Computed values

MACE-MPA-0 (machine-learned potential) predicts that HfSnSi2O8 [I-4m2, no. 119] has an average volume per atom of 11.0 Å3/atom.
PET-MAD-S 1.6 (machine-learned potential) gives gamma TiAl an average volume per atom of 16.1 Å3/atom.
PET-OMAD-S (machine-learned potential) predicts that aluminum indium gallium antimonide (AlIn2Ga3Sb6) [P31m, no. 157] has an average volume per atom of 30.6 Å3/atom.
PET-MAD-S 1.6 (machine-learned potential) gives Si4Ge3C [P3m1] an average volume per atom of 18.4 Å3/atom.
DFT-PBEsol gives sodium bismuth selenide (NaBiSe2) [R3m, no. 160] an average volume per atom of 33.4 Å3/atom.
DFT (LDA) gives TiSiO4 [Cmmm, no. 65] an average volume per atom of 8.9 Å3/atom.
PET-MAD-S 1.6 (machine-learned potential) predicts that Cd2AsCl [P3m1, no. 156] has an average volume per atom of 29.4 Å3/atom.
DFT (LDA) predicts that PdPt7Ge4Si4 [Cm, no. 8] has an average volume per atom of 15.2 Å3/atom.